{"formula": "HfZrO4 (hafnium zirconate)", "sg": "Pc, monoclinic", "case": "pair made of hydrogen at an interstitial site and a tungsten dopant on a hafnium site, polar orthorhombic phase, Hf and Zr in alternate (001) planes, charge 0, spin 1/2, about C1 symmetry, nucleus: W with 1 H at 1.65 Å and 7 O at 2.05 to 2.22 Å, part of the defect and with the most spin", "xc": "HSE06 hybrid DFT", "remark": "transition-metal guests' couplings missed their lab check; the orbital term is left out, and may be large; the isotropic part lacks core polarization; in a test radical the isotropic part was over 25% off the all-electron value", "¹⁸³W anisotropic HFCC (A∥ − A_iso)/2 [MHz]": -34.6}